DFT results

Compound & Case & Method & Remark & Result \\
\hline
Pca21-phase Hf₀.₅Zr₀.₅O₂ doped with 3.12% Al and 3.12% Y (cation-site basis) and containing 1.56% compensating O vacancies (O-site basis) & stress-free, one quasi-random Hf15Zr15AlYO63 cell, single domain, axis 1 the long one and 3 along the polarization as counted from fluorite & GGA-PBEsol & not checked against measurements & elastic constant C11 337 GPa; elastic constant C22 372 GPa; elastic constant C33 372 GPa; elastic constant C23 126 GPa; elastic constant C13 105 GPa; elastic constant C12 134 GPa \\
ZrO₂:Ga (Pca2₁, 6.25% cation-site substitution, 1.56% of O sites vacant for charge balance) & (001) film at +2% biaxial strain, one quasi-random Zr30Ga2O63 cell, single domain, axis 1 the long one and 3 along the polarization as counted from fluorite & GGA-PBEsol & not checked against measurements & elastic constant C11 229 GPa; elastic constant C22 334 GPa; elastic constant C33 340 GPa; elastic constant C23 113 GPa; elastic constant C13 79 GPa; elastic constant C12 70 GPa \\
Zn and Ti co-doped wurtzite AlN (16.7% and 16.7% of cation sites, respectively) & (0001) film at +3% biaxial strain, one quasi-random Al32Zn8Ti8N48 cell, single domain & r²SCAN & not checked against measurements & elastic constant C11 299 GPa; elastic constant C12 108 GPa; elastic constant C13 112 GPa; elastic constant C33 212 GPa; elastic constant C44 109 GPa \\
wurtzite Al0.67Sc0.33N with Y on 12.5% of the cation sites & stress-free, one quasi-random Al26Sc16Y6N48 cell, single domain & LDA & not checked against measurements & elastic constant C11 266 GPa; elastic constant C12 160 GPa; elastic constant C13 137 GPa; elastic constant C33 166 GPa; elastic constant C44 99 GPa \\
Pca2₁ Hf₀.₅Zr₀.₅O₂:N (6.25% anion-site substitution, 3.12% of O sites vacant for charge compensation) & stress-free, one quasi-random Hf16Zr16O58N4 cell, single domain, axis 1 the long one and 3 along the polarization as counted from fluorite & HSE & not checked against measurements & elastic constant C11 344 GPa; elastic constant C22 429 GPa; elastic constant C33 425 GPa; elastic constant C23 139 GPa; elastic constant C13 99 GPa; elastic constant C12 134 GPa \\
Ce-alloyed polar Pca2₁ ZrO₂ with Ce on 6.25% of cation sites & (111) film at -1% biaxial strain, one quasi-random Zr30Ce2O64 cell, single domain, axis 1 the long one and 3 along the polarization as counted from fluorite & GGA-PBEsol & not checked against measurements & elastic constant C11 375 GPa; elastic constant C22 377 GPa; elastic constant C33 363 GPa; elastic constant C23 133 GPa; elastic constant C13 125 GPa; elastic constant C12 158 GPa \\
ZrO₂:Lu (Pca2₁, 6.25% cation-site substitution, 1.56% of O sites vacant for charge balance) & (111) film at 0% biaxial strain, one quasi-random Zr30Lu2O63 cell, single domain, axis 1 the long one and 3 along the polarization as counted from fluorite & r2SCAN+rVV10 & not checked against measurements & elastic constant C11 362 GPa; elastic constant C22 378 GPa; elastic constant C33 375 GPa; elastic constant C23 127 GPa; elastic constant C13 113 GPa; elastic constant C12 147 GPa \\
Zn and Ti co-doped wurtzite GaN (25% and 25% of cation sites, respectively) & stress-free, one quasi-random Ga24Zn12Ti12N48 cell, single domain & GGA-PBEsol & not checked against measurements & elastic constant C11 279 GPa; elastic constant C12 132 GPa; elastic constant C13 117 GPa; elastic constant C33 277 GPa; elastic constant C44 68 GPa \\
wurtzite-structure GaN with 50% of its cation sites occupied by Sc & (0001) film at +3% biaxial strain, one quasi-random Ga24Sc24N48 cell, single domain & GGA-PBEsol & not checked against measurements & elastic constant C11 243 GPa; elastic constant C12 141 GPa; elastic constant C13 119 GPa; elastic constant C33 114 GPa; elastic constant C44 99 GPa \\
ZrO₂:(Lu,Ta) in the polar Pca2₁ phase, on 3.12% and 3.12% of cation sites respectively & stress-free, one quasi-random Zr30LuTaO64 cell, single domain, axis 1 the long one and 3 along the polarization as counted from fluorite & LDA & not checked against measurements & elastic constant C11 400 GPa; elastic constant C22 392 GPa; elastic constant C33 371 GPa; elastic constant C23 133 GPa; elastic constant C13 128 GPa; elastic constant C12 165 GPa \\
Nb,N-codoped polar orthorhombic ZrO₂ (Pca2₁) with Nb on 6.25% of cation sites and N on 3.12% of anion sites & stress-free, one quasi-random Zr30Nb2O62N2 cell, single domain, axis 1 the long one and 3 along the polarization as counted from fluorite & r2SCAN+rVV10 & not checked against measurements & elastic constant C11 364 GPa; elastic constant C22 386 GPa; elastic constant C33 381 GPa; elastic constant C23 126 GPa; elastic constant C13 105 GPa; elastic constant C12 137 GPa \\
wurtzite AlN with Ca on 12.5% of the cation sites and compensating vacancies on 4.17% of the N sites & stress-free, one quasi-random Al42Ca6N46 cell, single domain & LDA & not checked against measurements & elastic constant C11 289 GPa; elastic constant C12 123 GPa; elastic constant C13 107 GPa; elastic constant C33 267 GPa; elastic constant C44 93 GPa \\